First-principles data

We ran PBE0-D3(BJ) on r2SCAN+rVV10 geometries on the reaction Si-N + CH3OH → Si-OCH3 + H-N of one molecule with one Si-N bond in hydrogenated amorphous silicon carbonitride (a-SiCN:H, 39 at.% H, Si₃₆N₂₂C₂₈H₅₄ cell) (one representative bond of length 1.76 Å between the attacked Si (bound to 4 N) and the departing N (bound to 1 H and 2 Si, at 112° and 113° to the bond)) (remark: the glass is a bond-switching model; the highest of 2 saddles) and found that its theoretical zone-center band gap of the transition-state supercell is 5.53 eV. We ran r2SCAN+rVV10 on the reaction Si-N + H2 → Si-H + H-N of one molecule with one Si-N bond in SiBCN glass (H atomic fraction 8%, model stoichiometry Si₂₈B₂₄N₅₄C₈H₁₀) (one representative bond of length 1.77 Å between the attacked Si (bound to 4 N) and the departing N (bound to 1 B and 2 Si, at 110° and 130° to the bond)) (remark: the glass is a bond-switching model; this glass's gap and easiest reactions may be those of defects; the attacked bond doesn't fully break) and found that its theoretical zone-centre energy gap of the cell at the product geometry is 2.90 eV. When the reaction Si-O + NH3 → Si-NH2 + H-O of one molecule with one Si-O bond in borophosphosilicate glass with a 3:2:14 molar ratio of boron to phosphorus to silicon (model composition Si₂₈B₆P₄O₇₅) (single typical site: bond length 1.64 Å, Si under attack with 4 O neighbors, departing O with 2 Si neighbors and a bond angle of 128°) is calculated with PBE0-D3(BJ) on r2SCAN+rVV10 geometries (remark: the glass is a bond-switching model), the theoretical zone-center band gap of the bare supercell before adding the molecule is 7.81 eV, the theoretical E_g (supercell, Γ, pre-reaction complex) is 7.59 eV, the theoretical zone-center band gap of the transition-state supercell is 7.40 eV and the theoretical zone-centre energy gap of the cell at the product geometry is 7.01 eV. When the reaction Si-Si + HF → Si-F + H-Si of one molecule with one Si-Si bond in a-SiC:H with 42 at.% H (modeled as Si₄₀C₄₄H₆₀) (one representative bond, r = 2.21 Å, attacked atom Si (neighbors H ×1, C ×2, Si ×1), leaving atom Si (neighbors C ×3, Si ×1, angles to the bond 88°/100°/115°)) is calculated with PBE0-D3(BJ) on r2SCAN+rVV10 geometries (remark: the glass is a bond-switching model), the theoretical zone-center band gap of the bare supercell before adding the molecule is 4.32 eV and the theoretical E_g (supercell, Γ, pre-reaction complex) is 4.32 eV.